Calculated properties

According to r2SCAN+rVV10, K₂NpI₆ in R-3 has a basal spacing of the crystal of 6.60 Å and a distance of closest approach between atoms of different layers of 4.07 Å.